DFT results

Al₈Li₆₃N₈ (P3m1, #156), wavelength: 800, thickness: 10 / r2SCAN, for the best-conducting or the mean polarisation / lowest plasmon energy for the electric field along the most conductive direction or averaged over directions: 5.43 eV
Ni₈TlF₂₄ (Pm3̄, #200), wavelength: 555, thickness: 200 / r2SCAN, for the best-conducting or the mean polarisation / lowest plasmon energy for the electric field along the most conductive direction or averaged over directions: 1.47 eV
Th₄GeTeSe₂ (P4/mmm, #123) / r2SCAN+rVV10, for the best-conducting or the mean polarisation (remark: above a zero of ε1 at 2.11 eV that is too damped to count) / lowest plasmon energy for the electric field along the most conductive direction or averaged over directions: 13.10 eV
Y₅CaP₂S₄ (C2/m, #12) / r2SCAN, for the best-conducting or the mean polarisation / lowest plasmon energy for the electric field along the most conductive direction or averaged over directions: 1.98 eV